Hf9W4S (P63/mmc), neutral S interstitial, 28-atom cell
functional: PBEsol
largest shift of a host atom: 0.163 Å

TiSiC2 (P3m1), neutral C interstitial, 36-atom cell
functional: PBE
largest shift of a host atom: 0.498 Å

hexagonal lithium iodate, neutral point defect F_i, 30-atom supercell
functional: PBE
largest shift of a host atom: 1.642 Å

CdZn3S3Se (Cm), neutral S interstitial, 32-atom cell
functional: PBEsol
largest shift of a host atom: 0.904 Å

B3 aluminium antimonide, neutral point defect F_i, 32-atom supercell
functional: PBE
largest shift of a host atom: 0.518 Å

Al2B3N4P (Cm, #8), neutral point defect v_N (next to 2 B), 30-atom supercell
functional: PBEsol
largest shift of a host atom: 0.299 Å

MgZn2O3 (P3m1, #156), neutral point defect Li_i, 48-atom supercell
functional: PBE
largest shift of a host atom: 0.140 Å

HfZrSi2O8 (I-4m2), neutral H interstitial, 36-atom cell
functional: PBE
largest shift of a host atom: 0.432 Å

Ge2Sc2Te5 (P-3m1, #164), neutral point defect Cu_i, 36-atom supercell
functional: rev-vdW-DF2
largest shift of a host atom: 0.073 Å

Ga3B2As5 (Cm), neutral B interstitial, 30-atom cell
functional: PBEsol
largest shift of a host atom: 0.940 Å

ordered Mg0.5Zn0.5Se (P3m1, #156), neutral point defect Zn_i, 36-atom supercell
functional: PBEsol
largest shift of a host atom: 0.104 Å

Ga2BP3 (Cc, #9), neutral point defect B_i, 36-atom supercell
functional: LDA
largest shift of a host atom: 0.687 Å

Y2HfSiO7 (Cm), neutral Hf interstitial, 33-atom cell
functional: PBEsol
largest shift of a host atom: 0.697 Å

Ag (Fm-3m), neutral C interstitial, 27-atom cell
functional: PBE
largest shift of a host atom: 0.097 Å

Sc3In4GaBAl3N12 (P3, #143), neutral point defect v_N (site 1 of 8), 24-atom supercell
functional: PBEsol
largest shift of a host atom: 0.511 Å

Zr3TiO8 (I-42m), neutral Li interstitial, 24-atom cell
functional: PBE
largest shift of a host atom: 0.300 Å